We ran rev-vdW-DF2 with spin-orbit coupling on an antiparallel bilayer of PtSe2 on SnS2 in AbC AcB stacking (sites lettered from the bottom, anions in capitals, strained to a common lattice) (remark: not checked against measurements) and found that its valence band maximum relative to the vacuum above (at Γ) is -5.638 eV, its share of the valence band maximum on layer 1 from the bottom is 0.00 %, its share of the valence band maximum on layer 2 from the bottom is 100 %, its conduction band minimum relative to the vacuum above (at M) is -5.335 eV, its share of the conduction band minimum on layer 1 from the bottom is 93 % and its share of the conduction band minimum on layer 2 from the bottom is 7 %.